Computed values

Crystal  Symmetry  Case  Method  Remark  Result
RhInNa2O4  #10  Mg-for-Na substitution (MgNa) (site 1 of 2), site fraction 1/8  r2SCAN+rVV10  -  energy of substitution -0.43 eV
C3N2H4I  #12  2D form, 1-layer  r2SCAN+D4  -  electron affinity (EA) 2.93 eV
AlSc3Y2N6  #5  neutral Y vacancy defect (VY) (site 1 of 2), 48-atom cell, chemical potentials of the pure elements  optB86b-vdW  doubtful: it includes the strain energy of another functional's geometry  formation enthalpy 8.48 eV
(110) ZnBa surface  #221  22.6 Å thick  vdW-DF-cx  -  E_vac − EF 1.02 eV